Within transition-state theory on optB88-vdW//r2SCAN+rVV10, the reaction MoO2Cl2 → MoO2Cl* + Cl* at a full inhibitor layer of (dimethylamino)trimethylsilane (bound by SiMe3(NMe2) + H* → SiC3H9* + C2H7N; 2.8 per nm²), less one molecule per cell, on hydroxylated wurtzite ZnO(0001) (5.6 bridging OH/nm²) (1.44 nm² cell, gas at 10 Pa) (remark: not checked against measurements; the polar slab has an unscreened field; with estimated vibrations) is found to have an Arrhenius activation energy of the reaction from the adsorbed state at 400 °C of 0.50 eV, a log10 of the surface reaction rate constant relative to the adsorbed state, k in s⁻¹, T = 400 °C of 9.5, a log10(k_−1/s⁻¹) for the reverse step at 400 °C of 6.9 and a log10 of forward reaction events per site per second at 400 °C, disregarding the reverse reaction of 4.2.
The reaction Ru(tmm)(CO)3 → Ru(tmm)(CO)2* + CO* (Ru(tmm)(CO)3 = tricarbonyl(trimethylenemethane)ruthenium) at a full inhibitor layer of pentanenitrile (bound by BuCN → C5H8N* + ½ H2; 2.8 per nm²) on bare TiN(100) (1.78 nm² cell) was studied in r2SCAN+rVV10 (remark: not checked against measurements; from a constrained structure, not a true saddle; its electronic state is in doubt), where its activation energy E_a referenced to the adsorbed state equals 1.36 eV.
A full inhibitor layer of butanethiol (bound by BuSH → C4H9S* + ½ H2) on pristine Ta(110) (1.23 nm² cell, 5.7 molecules per nm²) was studied in r2SCAN+rVV10, where its E_vac − E_F equals 2.09 eV.
Bis(cyclopentadienyl)ruthenium adsorbed on α-cristobalite SiO2(101) with 4.9 Si-H per nm² (1.63 nm² cell, gas at 10 Pa) was studied in transition-state theory on HSE06-D3(BJ)//r2SCAN+rVV10 (remark: not checked against measurements), where its log10 of the equilibrium site occupancy (fraction of sites) by the intact molecule at 250 °C, neglecting reactions equals -7.6.
The reaction Hf(MeCp)2Me2 → Hf(MeCp)Me2* + MeCp* (Hf(MeCp)2Me2 = dimethylbis(methylcyclopentadienyl)hafnium) at a full inhibitor layer of butanethiol (bound by BuSH → C4H9S* + ½ H2; 6.1 per nm²) on pristine W(110) (1.48 nm² cell, gas at 10 Pa) was studied in transition-state theory on optB88-vdW//r2SCAN+rVV10 (remark: not checked against measurements; a structure isn't fully relaxed; a surface atom is drawn up, over an unknown barrier; from a constrained structure, not a true saddle; its electronic state is in doubt; the final products' energy is unknown; the inhibitors move aside, over an unknown barrier; the top may be a constrained point on the way into the layer; with estimated vibrations), where its base-10 logarithm of the per-site net rate in s⁻¹ at 150 °C, assuming no competing reactions equals -107.0, its base-10 logarithm of the per-site net rate in s⁻¹ at 250 °C, assuming no competing reactions equals -87.2 and its base-10 logarithm of the per-site net rate in s⁻¹ at 350 °C, assuming no competing reactions equals -73.7.
Within transition-state theory on rev-vdW-DF2//r2SCAN+rVV10, the reaction [C5H14NSi]* + Si(OH)(OtBu)3 → OH* + [C5H14NSi]Si(OtBu)3* (Si(OH)(OtBu)3 = tris(tert-butoxy)(hydroxy)silane) at a full inhibitor layer of (dimethylamino)trimethylsilane (bound by SiMe3(NMe2) → SiC5H14N* + ½ H2; 2.0 per nm²) on pristine Mo(110) (1.54 nm² cell, gas at 10 Pa) (remark: not checked against measurements; from a constrained structure, not a true saddle; with estimated vibrations) is found to have a log10 of the surface reaction rate constant relative to the adsorbed state, k in s⁻¹, T = 250 °C of -23.9.
Within transition-state theory on rev-vdW-DF2//r2SCAN+rVV10, the reaction HfCl4 → HfCl3* + Cl* at a full inhibitor layer of acetone (bound by acetone → C3H5O* + ½ H2; 4.4 per nm²), less one molecule per cell, on bare Ru(0001) (1.57 nm² cell, gas at 10 Pa) (remark: not checked against measurements; from a constrained structure, not a true saddle; the inhibitors move aside, over an unknown barrier; the product can fall back, so it assumes a further step that takes 1 s; with estimated vibrations) is found to have a base-10 logarithm of the per-site net rate in s⁻¹ at 150 °C, assuming no competing reactions of 1.6, a base-10 logarithm of the per-site net rate in s⁻¹ at 250 °C, assuming no competing reactions of -1.2 and a base-10 logarithm of the per-site net rate in s⁻¹ at 350 °C, assuming no competing reactions of -3.1.
Within r2SCAN+rVV10, H2 adsorbed on amorphous Ta2O5 with 4.7 OH per nm², carrying the product of Ru(PhEt)(Et-chd) → RuC8H12* + C8H10* (and then C8H10 leaves to the gas) (1.27 nm² cell) (remark: not checked against measurements; includes a rearrangement of the surface; one patch of a glass that a learned potential made; the precursor's own reaction is doubtful; the slab has a lower form) is found to have an adsorption energy for molecular (undissociated) adsorption, negative if favourable of -0.19 eV.
The reaction [C4H9O3P]H* + Hf(NMe2)4 → [C4H9O3P]Hf(NMe2)3* + HNMe2 (Hf(NMe2)4 = tetrakis(dimethylamido)hafnium) at a full inhibitor layer of butylphosphonic acid (bound by BuPO3H2 → PC4H10O3* + ½ H2; 4.8 per nm²) on pristine Pt(111) (1.67 nm² cell, gas at 10 Pa) was studied in transition-state theory on optB88-vdW//r2SCAN+rVV10 (remark: not checked against measurements; a chelated product may be lower; an upper limit; with estimated vibrations), where its base-10 logarithm of the per-site net rate in s⁻¹ at 150 °C, assuming no competing reactions equals 4.1, its base-10 logarithm of the per-site net rate in s⁻¹ at 250 °C, assuming no competing reactions equals 4.1 and its base-10 logarithm of the per-site net rate in s⁻¹ at 350 °C, assuming no competing reactions equals 4.0.
The reaction N-H* + Ir(MeCp)(chd) → N-Ir(MeCp)(chd·H)* (Ir(MeCp)(chd) = (1,3-cyclohexadiene)(methylcyclopentadienyl)iridium) on amorphous Si₃N₄ surface with 4.3 NH₂ nm⁻² and 4.3 NH nm⁻² (1.16 nm² cell, gas at 10 Pa) was studied in transition-state theory on rev-vdW-DF2//r2SCAN+rVV10 (remark: this method missed its lab check on sticking probabilities; its edge-sharing tetrahedra may be unusually reactive; one patch of a glass that a learned potential made; the product can fall back, so it assumes a further step that takes 1 s; the saddle may be that of another motion; the slab has a lower form; with estimated vibrations), where its base-10 logarithm of the per-site net rate in s⁻¹ at 150 °C, assuming no competing reactions equals -16.8, its base-10 logarithm of the per-site net rate in s⁻¹ at 250 °C, assuming no competing reactions equals -16.3, its base-10 logarithm of the per-site net rate in s⁻¹ at 350 °C, assuming no competing reactions equals -16.2 and its base-10 logarithm of the per-site net rate in s⁻¹ at 450 °C, assuming no competing reactions equals -16.0.
The reaction O-[C8H11O2Si]* + HfCp(NMe2)3 → O-Hf(C5H5)(NMe2)2* + [C8H11O2Si]NMe2* (HfCp(NMe2)3 = (cyclopentadienyl)tris(dimethylamido)hafnium) at a full inhibitor layer of trimethoxy(phenyl)silane (bound by SiPh(OMe)3 + H* → SiC8H11O2* + CH4O; 2.5 per nm²), less one molecule per cell, on a-HfO₂ slab with 6.7 surface OH per nm² (1.19 nm² cell) was studied in ωB97M-V//r2SCAN+rVV10 (remark: not checked against measurements; an unconfirmed saddle; one patch of a glass that a learned potential made; other bonds change too; the reference layer relaxed to a lower form), where its TS energy relative to separated reactants equals 0.64 eV and its activation energy E_a referenced to the adsorbed state equals 1.90 eV.
MoCl5 adsorbed on a full inhibitor layer of (dimethylamino)trimethylsilane (bound by SiMe3(NMe2) → SiC5H14N* + H*; 2.7 per nm²) on bare CoSi₂(111) slab with a Si-Co-Si top trilayer (1.10 nm² cell) was studied in rev-vdW-DF2//r2SCAN+rVV10 (remark: not checked against measurements; the adsorbed precursor is ionized, so this holds only at about one per cell), where its adsorption energy for molecular (undissociated) adsorption, negative if favourable equals -1.03 eV.
The reaction Si-H* + SiH3Cl → Si-Cl* + SiH4 on hydrogen-passivated Si₀.₅Ge₀.₅(100)-(2×1) surface with a single H on every dimer atom (1.22 nm² cell) was studied in r2SCAN+rVV10 (remark: this method missed its lab check on barriers; one random arrangement of the alloy), where its activation energy E_a referenced to the adsorbed state equals 1.68 eV and its TS energy relative to separated reactants equals 1.41 eV.
The reaction Ru(EtCp)2 → Ru(EtCp)* + EtCp* (Ru(EtCp)2 = bis(ethylcyclopentadienyl)ruthenium) at a full inhibitor layer of aniline (bound by aniline → C6H6N* + H*; 2.7 per nm²), less one molecule per cell, on Al₂O₃ (amorphous, bare surface) (1.11 nm² cell, gas at 10 Pa) was studied in transition-state theory on r2SCAN+rVV10 (remark: not checked against measurements; an unconfirmed saddle; crowded by its periodic images; one patch of a glass that a learned potential made; with estimated vibrations), where its log10(ν / s⁻¹) of the reaction out of the adsorbed state at 250 °C equals 13.6 and its log10 of the surface reaction rate constant relative to the adsorbed state, k in s⁻¹, T = 250 °C equals -26.9.
The reaction MoOCl(μ-O)* + H2 → MoHCl(OH)(μ-O)* on Si(100)-(2×1), with one H on each dimer atom, carrying the product of Si-H* + MoO2Cl2 → Si-MoO2Cl* + HCl (with one of its O inserted into a bond of the surface) (1.18 nm² cell) was studied in HSE06-D3(BJ)//r2SCAN+rVV10 (remark: not checked against measurements; a structure isn't fully relaxed; the path runs on past a lower product; the path was followed in a higher electronic state; the precursor's own reaction is doubtful), where its ΔE_rxn (separated reactants → adsorbed products) equals -0.37 eV.
Bis(ethylcyclopentadienyl)ruthenium adsorbed on a full inhibitor layer of bis(dimethylamino)dimethylsilane (bound by SiMe2(NMe2)2 + H* → SiC4H12N* + C2H7N; 1.9 per nm²) on amorphous-like RuO₂ layer on Ru(0001) with 3.8 surface OH per nm² (modelling Ru's native oxide) (1.57 nm² cell) was studied in r2SCAN+rVV10 (remark: not checked against measurements; one patch of a glass that a learned potential made), where its adsorption energy for molecular (undissociated) adsorption, negative if favourable equals -0.83 eV.
The reaction [C4H9S]* + HfCl4 → Cl* + [C4H9S]HfCl3 at a full inhibitor layer of butanethiol (bound by BuSH → C4H9S* + ½ H2; 5.6 per nm²), less one molecule per cell, on pristine Cu(110) (1.08 nm² cell) was studied in optB88-vdW//r2SCAN+rVV10 (remark: not checked against measurements; from a constrained structure, not a true saddle; the products lie above the transition state; the top may be a constrained point on the way into the layer), where its TS energy relative to separated reactants equals 0.07 eV.
Within optB88-vdW//r2SCAN+rVV10, the reaction O-H* + Ru(cymene)(chd) → O-Ru(chd)(cymene·H)* (Ru(cymene)(chd) = (1,3-cyclohexadiene)(p-cymene)ruthenium) on hydroxylated monoclinic ZrO2(-111), with 4.5 bridging OH per nm² (1.33 nm² cell) (remark: not checked against measurements) is found to have a ΔE_rxn (separated reactants → adsorbed products) of -0.11 eV.
Within transition-state theory on HSE06-D3(BJ)//r2SCAN+rVV10, the reaction Ge-H* + Hf(NMe2)4 → Ge-Hf(NMe2)3* + HNMe2 (Hf(NMe2)4 = tetrakis(dimethylamido)hafnium) on Ge(100)-2×1:H, with a single H on every dimer atom (1.28 nm² cell, gas at 10 Pa) (remark: r2SCAN+rVV10 missed its lab check on sticking probabilities) is found to have an Arrhenius activation energy of the reaction from the adsorbed state at 250 °C of 0.32 eV, a log10 of the surface reaction rate constant relative to the adsorbed state, k in s⁻¹, T = 250 °C of 9.5, a log10(k_−1/s⁻¹) for the reverse step at 250 °C of 10.2 and a log10 of the reaction probability at 250 °C of -2.3.
The reaction Ru(acac)(CO)2* + H2 → RuH(CO)2* + Hacac on Cu2O(100) with 5.6 bridging OH per nm² (a model of copper's native oxide), carrying the product of O-H* + Ru(acac)2(CO)2 → O-Ru(acac)(CO)2* + Hacac (1.43 nm² cell) was studied in r2SCAN+rVV10 (remark: the precursor's own reaction is doubtful; the reference surface relaxed to a lower form; the surface rearranged as it relaxed), where its d_TS(H–O) of the bond formed in the reaction equals 1.23 Å, its d_TS(Ru–H) of the bond formed in the reaction equals 1.70 Å, its H-H separation in the transition state, bond broken in the reaction equals 1.17 Å, its Ru-O interatomic distance at the TS geometry (shorter of two bonds broken in the reaction) equals 2.11 Å, its longer of the two scissile Ru–O bond lengths in the TS geometry equals 2.12 Å and its TS imaginary frequency (lower bound) equals 1494 cm⁻¹.
The initial uptake of HfCl4 with no inhibitor on H-terminated Ge(100)-(2×1) (one H per dimer atom) vs. a-SiO₂ (4.1 OH/nm²) (precursor at 10 Pa) was studied in transition-state theory on rev-vdW-DF2//r2SCAN+rVV10 (no better than guessing on published processes) (remark: this method missed its lab check on sticking probabilities; first steps on ideal surfaces, not a film's selectivity; one patch of a glass that a learned potential made; the limits are for a further step that takes 1 s or no time; the slab has a lower form; this approach missed its lab check on selectivity), where its lower limit of log₁₀[r_uptake(H-terminated Ge)/r_uptake(SiO₂)] at 150 °C equals -15.2, its lower limit of log₁₀[r_uptake(H-terminated Ge)/r_uptake(SiO₂)] at 250 °C equals -12.5, its lower limit of log₁₀[r_uptake(H-terminated Ge)/r_uptake(SiO₂)] at 350 °C equals -10.4, its upper bound on log10 of the ratio of the uptake rate on H-terminated Ge to that on SiO₂ at 150 °C equals -12.5, its upper bound on log10 of the ratio of the uptake rate on H-terminated Ge to that on SiO₂ at 250 °C equals -10.5 and its upper bound on log10 of the ratio of the uptake rate on H-terminated Ge to that on SiO₂ at 350 °C equals -8.8.
The reaction [C6H5N]H* + Hf(NMe2)4 → [C6H5N]Hf(NMe2)3* + HNMe2 (Hf(NMe2)4 = tetrakis(dimethylamido)hafnium) at a full inhibitor layer of aniline (bound by aniline → C6H6N* + ½ H2; 3.9 per nm²) on distorted cubic TaN(100), bare (1.54 nm² cell, gas at 10 Pa) was studied in transition-state theory on rev-vdW-DF2//r2SCAN+rVV10 (remark: not checked against measurements; from a constrained structure, not a true saddle; its electronic state is in doubt; the final products' energy is unknown; the ideal slab's distortion is peculiar to this cell; with estimated vibrations), where its base-10 logarithm of the per-site net rate in s⁻¹ at 150 °C, assuming no competing reactions equals -55.6, its base-10 logarithm of the per-site net rate in s⁻¹ at 250 °C, assuming no competing reactions equals -46.7 and its base-10 logarithm of the per-site net rate in s⁻¹ at 350 °C, assuming no competing reactions equals -40.5.
Within optB88-vdW//r2SCAN+rVV10, methoxo(methyl)bis(methylcyclopentadienyl)hafnium adsorbed on a-InGaZnO₄ slab with 6.9 surface OH per nm² (1.16 nm² cell) (remark: not checked against measurements; one patch of a glass that a learned potential made; the slab has a lower form) is found to have an adsorption energy for molecular (undissociated) adsorption, negative if favourable of -1.74 eV.
Within transition-state theory on rev-vdW-DF2//r2SCAN+rVV10, MoCl5 adsorbed on a full inhibitor layer of aniline (bound by aniline → aniline*; 1.3 per nm²) on pristine Ir(111) (1.59 nm² cell, gas at 10 Pa) (remark: not checked against measurements; with estimated vibrations) is found to have a log10 of the equilibrium site occupancy (fraction of sites) by the intact molecule at 400 °C, neglecting reactions of 0.0.